Compound  Space group  System  Functional  Result  measured
BaMg2PAs  P3m1, no. 156  -  DFT (PBEsol)  lowest optical phonon at the zone centre (negative if imaginary) 94.80 cm⁻¹; mean lattice thermal conductivity at 300 K 4.993 W/(m K); lattice thermal conductivity across the c axis at 300 K 5.395 W/(m K); lattice thermal conductivity along the c axis at 300 K 4.190 W/(m K); mean lattice thermal conductivity at 300 K with a single isotope of each element 5.055 W/(m K)  -
Sr4ZrPb3O12  P-1, no. 2  +1.6% equibiaxial strain in (010)  r2SCAN meta-GGA  lattice constant a 5.944 Å; lattice constant b 5.876 Å; lattice constant c 8.451 Å; density 7.063 g/cm³; mean distance to the nearest neighbour 2.216 Å; shortest distance from Sr to its first shell of neighbours 2.509 Å  -
LaNaOSe  P4/nmm, no. 129  -  DFT (PBEsol)  formation energy -2.30 eV per atom  -
In2Ga2AsP2Sb  P2, no. 3  at a pressure of 1.5 GPa  r2SCAN meta-GGA  volume 25.1 Å³ per atom  -
CsAgMgTe2  I-4m2, no. 119  at the lattice parameters of CsAgCdTe2  HSEsol  theoretical smallest direct gap 2.340 eV  -
Zn5S3Se2  C2, no. 5  -  r2SCAN meta-GGA  static dielectric constant 8.9  -
SeS  P1  -  HSE06+D3  longest distance from S to its first shell of neighbours 2.208 Å  -
Ba2AsI  R3m, no. 160  -  HSE06 hybrid DFT  theoretical band gap 2.06 eV  -
MgHf2Pd3  P4/mmm  -  HSE06 hybrid DFT  density of states within about 0.2 eV of the Fermi level 0.486 states/eV per atom  -
SnSiP2  I-42d  -  SCAN+rVV10  formation energy 0.07 eV per atom  -
zinc orthosilicate  Cmmm, no. 65  -  RPA@r²SCAN  formation energy -2.11 eV per atom  Zn2SiO4 (R-3): formation enthalpy = -1636.7 kJ/mol (298 K)
SrAl2  I41/amd  on the lattice of SrZn2  DFT (PBEsol)  theoretical band gap 0.00 eV  -